First-principles data

## monoclinic tritin tetroxide (Sn3O4) (space group P2_1/c), for T = 300 K
r²SCAN+rVV10 results
lattice thermal conductivity (a): 2.9 W/(m K)
lattice thermal conductivity (b): 9.9 W/(m K)
lattice thermal conductivity (c): 13 W/(m K)

## orthorhombic LiCaN (space group Pnma), for T = 300 K
r2SCAN results
lattice thermal conductivity (a): 8.2 W/(m K)
lattice thermal conductivity (b): 12 W/(m K)
lattice thermal conductivity (c): 6.9 W/(m K)

## rhombohedral GaAl(BO3)2 (space group R-3), for T = 300 K
r2SCAN results
lattice thermal conductivity: 21 W/(m K)
isotopically pure lattice thermal conductivity: 21 W/(m K)
lattice thermal conductivity in 100 nm grains: 13 W/(m K)
lattice thermal diffusivity: 7.2 mm²/s
isochoric heat capacity: 2.92 MJ/(m³ K)
heat capacity weighted anharmonic linewidth percent of frequency: 0.81

## monoclinic Sn3IrS8 (space group C2/m), for T = 300 K
r²SCAN+rVV10 results
remark: metallic, and in good metals electrons carry most of the heat; the lattice part leaves out scattering by electrons, so may be too high
lattice thermal conductivity (a): 13 W/(m K)
lattice thermal conductivity (b): 13 W/(m K)
lattice thermal conductivity (c): 8.2 W/(m K)

## Cu3Au-type VIr3, for T = 600 K
r2SCAN results
remark: metallic, and in good metals electrons carry most of the heat; by r2SCAN, their part is 67 W/(m K) at 300 K; the lattice part leaves out scattering by electrons, so may be too high
lattice thermal conductivity: 5.7 W/(m K)
isotopically pure lattice thermal conductivity: 5.7 W/(m K)
lattice thermal conductivity in 100 nm grains: 4.9 W/(m K)
lattice thermal diffusivity: 1.9 mm²/s
isochoric heat capacity: 2.96 MJ/(m³ K)
heat capacity weighted anharmonic linewidth percent of frequency: 2.1

## CaZnOS (space group Cmc21), at 300 K
r2SCAN results
lattice thermal conductivity (a): 7.9 W/(m K)
lattice thermal conductivity (b): 6.2 W/(m K)
lattice thermal conductivity (c): 6.3 W/(m K)

## orthorhombic LuFeO3 (space group Pnma), for T = 300 K
r²SCAN+U results
lattice thermal conductivity: 4.7 W/(m K)
isotopically pure lattice thermal conductivity: 4.7 W/(m K)
lattice thermal conductivity in 100 nm grains: 3.2 W/(m K)
lattice thermal diffusivity: 1.6 mm²/s
isochoric heat capacity: 2.99 MJ/(m³ K)
heat capacity weighted anharmonic linewidth percent of frequency: 2.7

## zeta-dimanganese nitride, for T = 300 K
r2SCAN results
remark: These force constants put the top of the spectrum at 523 cm⁻¹, where frozen waves give 577, so the fit is doubtful; metallic, and in good metals electrons carry most of the heat; the lattice part leaves out scattering by electrons, so may be too high
lattice thermal conductivity: 11 W/(m K)
isotopically pure lattice thermal conductivity: 11 W/(m K)
lattice thermal conductivity in 100 nm grains: 8.0 W/(m K)
lattice thermal diffusivity: 3.5 mm²/s
isochoric heat capacity: 3.16 MJ/(m³ K)
heat capacity weighted anharmonic linewidth percent of frequency: 0.84